First-principles data

When CeAuSiH (P-3m1, trigonal) is calculated with r2SCAN meta-GGA, the absolute local spin moment on Ce including SOC is 0.92 μ_B.
When NaCaPuCl6 (P-31c) is calculated with r²SCAN+U, the absolute local spin moment on Pu including SOC is 4.56 μ_B and the spin contribution to the total magnetic moment with SOC is 4.86 μB per formula unit.
We ran r2SCAN meta-GGA on Li2Sr2PuN4 (C2/m) and found that its absolute local spin moment on Pu including SOC is 2.14 μ_B and its absolute local spin moment on N including SOC is 0.14 μ_B.
We ran r²SCAN+U+rVV10 on Fr<sub>2</sub>MnBr<sub>4</sub> (P2<sub>1</sub>/m, monoclinic) and found that its absolute local spin moment on Mn including SOC is 4.39 μ_B.
When RbCu2OsCl8 (P-1) is calculated with r²SCAN+rVV10, the absolute local spin moment on Cu including SOC is 0.31 μ_B and the absolute local spin moment on Os including SOC is 1.11 μ_B.
When Cs<sub>2</sub>NiAuBr<sub>6</sub> (I4/mmm, tetragonal) is calculated with r²SCAN+U+rVV10, the absolute local spin moment on Ni including SOC is 1.49 μ_B and the absolute local spin moment on Au including SOC is 0.27 μ_B.
We ran r2SCAN meta-GGA on UCoAs2 (P4/nmm) and found that its absolute local spin moment on U including SOC is 1.82 μ_B, its absolute local spin moment on Co including SOC is 1.49 μ_B and its spin contribution to the total magnetic moment with SOC is 0.45 μB per formula unit.
When RbGdTe<sub>2</sub> (R-3m, rhombohedral) is calculated with r²SCAN+rVV10, the absolute local spin moment on Gd including SOC is 7.00 μ_B.